Simulation summary

According to DFT (r2SCAN), asymmetric Σ3 (33$\bar{1}$)/(1 1 13) tilt boundary about [1$\bar{1}$0] in face-centred cubic aluminum (remark: a lower structure may exist) has a r$_{max}$ of interstitial sites (site centre to nearest nucleus) of 2.15 Å.
According to DFT (r2SCAN), the Σ89 (994)[1-10] symmetric tilt grain boundary in bcc Mo has a r$_{max}$ of interstitial sites (site centre to nearest nucleus) of 2.15 Å.
According to DFT (r2SCAN), the asymmetric 47° ($\bar{3}$ 7 $\bar{6}$)/($\bar{3}$ 1 $\bar{6}$) GB in C11b-MoSi$_2$ (remark: a lower structure may exist) has a r$_{max}$ of the interstitial voids (to the nearest nucleus) of 2.20 Å.
According to DFT (r2SCAN), the Σ13 (510)[001] symmetric tilt grain boundary in diamond-cubic C (remark: a lower structure may exist) has a r$_{max}$ of interstitial sites (site centre to nearest nucleus) of 1.77 Å.
At the DFT (r2SCAN) level, the Σ41 (443)[1-10] symmetric tilt grain boundary in CsCl-type RuAl shows a r$_{max}$ of interstitial sites (site centre to nearest nucleus) of 2.10 Å.
According to DFT (r2SCAN), the Σ13 (431)[$\bar{1}$11] symmetric tilt grain boundary in CsCl-type NiAl has a r$_{max}$ of interstitial sites (site centre to nearest nucleus) of 1.88 Å.
At the DFT (r2SCAN) level, the [11$\bar{2}$]-axis Σ29(423) STGB in fcc-Ag shows a r$_{max}$ of interstitial sites (site centre to nearest nucleus) of 2.34 Å.
At the DFT (r2SCAN) level, the asymmetric 43.2° grain boundary (5 -8 4)/(-10 -2 1) (Σ35) in CsCl-type RhAl shows a r$_{max}$ of the interstitial voids (to the nearest nucleus) of 2.09 Å.
According to DFT (r2SCAN), the (43$\bar{7}$1) twin boundary in TaN of WC structure type (remark: a lower structure may exist) has a r$_{max}$ of interstitial sites (site centre to nearest nucleus) of 2.18 Å.
According to DFT (r2SCAN), the (-102) twin boundary in monoclinic ZrO2 has a r$_{max}$ of interstitial sites (site centre to nearest nucleus) of 2.13 Å.
According to DFT (r2SCAN), the Σ59 (553)[1-10] symmetric tilt grain boundary in bcc W has a r$_{max}$ of interstitial sites (site centre to nearest nucleus) of 2.18 Å.
According to DFT (r2SCAN), the Σ51 (551)[1-10] symmetric tilt grain boundary in CsCl-type IrAl has a r$_{max}$ of interstitial sites (site centre to nearest nucleus) of 2.23 Å.
According to DFT (r2SCAN), the asymmetric 96° grain boundary (1 -13 4)/(-1 5 5) in C49 ZrSi2 has a r$_{max}$ of the interstitial voids (to the nearest nucleus) of 2.29 Å.
At the DFT (r2SCAN) level, the Σ7 (21-30)[0001] symmetric tilt grain boundary in hcp Re shows a r$_{max}$ of interstitial sites (site centre to nearest nucleus) of 2.01 Å.
At the DFT (r2SCAN) level, asymmetric Σ3 (55$\bar{7}$)/($\bar{1}$$\bar{1}$3) tilt boundary about [1$\bar{1}$0] in face-centred cubic rhodium shows a r$_{max}$ of interstitial sites (site centre to nearest nucleus) of 2.12 Å.
At the DFT (r2SCAN) level, the (210) twin boundary in C54 TiSi2 (with a the shortest axis and c the longest) shows a r$_{max}$ of interstitial sites (site centre to nearest nucleus) of 2.16 Å.
According to DFT (r2SCAN), the asymmetric 47° grain boundary (-1 0 1)/(0 0 -1) in MnP-type NiSi (remark: may depend on the cell's size) has a r$_{max}$ of the interstitial voids (to the nearest nucleus) of 2.14 Å.
According to DFT (r2SCAN), the Σ39 (111) twist grain boundary in fcc Ir has a r$_{max}$ of interstitial sites (site centre to nearest nucleus) of 1.99 Å.
At the DFT (r2SCAN) level, the complex stacking fault on (1 1 1) with displacement vector 1/6[1 1 -2] in L12 Al3Li shows a r$_{max}$ of the interstitial voids (to the nearest nucleus) of 2.00 Å.
According to DFT (r2SCAN), the Σ53 (720)[001] symmetric tilt grain boundary in diamond-cubic Si has a r$_{max}$ of interstitial sites (site centre to nearest nucleus) of 2.57 Å.
At the DFT (r2SCAN) level, Ru (hcp) bicrystal with a (40$\bar{4}$5) symmetric tilt boundary, rotation axis [1$\bar{2}$10] shows a r$_{max}$ of interstitial sites (site centre to nearest nucleus) of 2.09 Å.
According to DFT (r2SCAN), the asymmetric 48.9° grain boundary (1 -4 0)/(-10 -2 7) (Σ51) in L12 Al3Sc has a r$_{max}$ of the interstitial voids (to the nearest nucleus) of 2.42 Å.
At the DFT (r2SCAN) level, the boundary between matrix and twin for (211) twinning in C11b-phase WSi$_2$ shows a r$_{max}$ of interstitial sites (site centre to nearest nucleus) of 2.23 Å.
At the DFT (r2SCAN) level, the (31$\bar{4}$4) twin boundary of hexagonal close-packed Zr (remark: r2SCAN puts another bulk phase lower; a lower structure may exist; may depend on the cell's size; the boundary is a wide layer) shows a r$_{max}$ of interstitial sites (site centre to nearest nucleus) of 2.30 Å.
At the DFT (r2SCAN) level, the Σ25 (430)[001] symmetric tilt grain boundary in diamond-cubic Ge (remark: may depend on the cell's size) shows a r$_{max}$ of interstitial sites (site centre to nearest nucleus) of 2.66 Å.
At the DFT (r2SCAN) level, the Σ43 (335)[1-10] symmetric tilt grain boundary in rock-salt ZrN shows a r$_{max}$ of interstitial sites (site centre to nearest nucleus) of 2.09 Å.
At the DFT (r2SCAN) level, the WC(11$\bar{2}$4) twin GB (WC prototype) (remark: a lower structure may exist) shows a r$_{max}$ of interstitial sites (site centre to nearest nucleus) of 1.84 Å.
According to DFT (r2SCAN), the complex stacking fault on (1 1 1) with displacement vector 1/6[1 1 -2] in L12 Al3Lu has a r$_{max}$ of the interstitial voids (to the nearest nucleus) of 2.08 Å.
According to DFT (r2SCAN), the Σ9 (221)[1-10] symmetric tilt grain boundary in bcc Ta (remark: may depend on the cell's size) has a r$_{max}$ of interstitial sites (site centre to nearest nucleus) of 2.12 Å.
According to DFT (r2SCAN), the Σ5 (310)[001] symmetric tilt grain boundary in rock-salt TaC has a r$_{max}$ of interstitial sites (site centre to nearest nucleus) of 2.82 Å.
According to DFT (r2SCAN), the Σ49 (9-14)[11-2] symmetric tilt grain boundary in fcc Cu has a r$_{max}$ of interstitial sites (site centre to nearest nucleus) of 2.14 Å.
According to DFT (r2SCAN), Ti (hcp) bicrystal with a (11$\bar{2}$2) symmetric tilt boundary, rotation axis [1$\bar{1}$00] (remark: r2SCAN puts another bulk phase lower; may depend on the cell's size; the boundary is a wide layer) has a r$_{max}$ of interstitial sites (site centre to nearest nucleus) of 2.05 Å.